Simulation summary

According to r²SCAN+rVV10, a (01-11)-oriented surface of Y2TeS2 (space group P-3m1) has a γ_surf of 0.61 J/m^2.

According to r2SCAN, a (10-11)-oriented surface of Ti8Al4CN3 (space group P-3m1) has a γ_surf of 2.02 J/m^2.

According to r2SCAN, a (101)-oriented surface of ZnSb2O6 (zinc antimonate) (space group P4_2/mnm) has a γ_surf of 1.43 J/m^2.

According to r2SCAN, a (001)-oriented surface of Th5Ge4Se (space group Immm) has a γ_surf of 1.13 J/m^2.

At the r2SCAN level, a (100)-oriented surface of Ca6Al7O16 (C12A7:e-) (space group I-43d) shows a γ_surf of 1.06 J/m^2.

At the r2SCAN level, a (01-15)-oriented surface of Ba4ZrRu3O12 (space group R-3m) (remark: may be polar) shows a γ_surf of 1.15 J/m^2.

At the r2SCAN level, a (21-31)-oriented surface of K3SbSe4 (potassium tetraselenoantimonate) (space group R3c) shows a γ_surf of 0.25 J/m^2.

According to r²SCAN+rVV10, a (01-13)-oriented surface of TaVC (space group P3m1) has a γ_surf of 3.35 J/m^2.